DFT results

crystal; symmetry; case; method; remark; result
α-Ga4GeO8; -; -; an optimally tuned hybrid with spin-orbit coupling; -; calculated band gap 5.30 eV
ZrTaN3; Pnma; In_{Zr} center; the study of a defect (r2SCAN, against HSE06's band edges); -; defect's formation energy in mid-gap, under the growth that favours it 3.19 eV
ordered Hf0.5Ti0.5O2; P2_12_12; -; r2SCAN; without LO-TO splitting; highest zone-center phonon frequency 800 cm⁻¹
Cu2MgSiTe3Se; Cm; (010) facet; r2SCAN; -; adsorption energy of whole H2 in r2SCAN -0.11 eV